First-principles data

Calculations on the neutral nickel vacancy (V_Ni) in inverse spinel NiFe2O4 [Imma, no. 74] with r2SCAN+U yield a vacancy-induced change in total magnetic moment of -4 μB.
With r2SCAN+rVV10, we obtain for the neutral sulfur vacancy (V_S) in In2TeS2 [I41md, no. 109] a vacancy-induced change in total magnetic moment of 0.00 μB.